HSE06 hybrid DFT gives rhombohedral CsTaBr6 [R-3] a calculated energy gap of 2.49 eV.
rSCAN predicts that tetragonal MgCu2F8 [I422] has a calculated energy gap of 1.21 eV.
r2SCAN+rVV10 predicts that YRh2GeP [I4mm] has a calculated energy gap of 0.00 eV.
HSE06 hybrid DFT gives cubic Ru2FeAl [Fm-3m] (magnetic configuration: parallel) a calculated energy gap of 0.00 eV.